{"compound": "PtNiGe2", "space_group": "Pmn2_1, no. 31", "system": "[010]–[001] shear strain: +1.8%", "method": "DFT (PBE)", "calculated band gap [eV]": 0.0}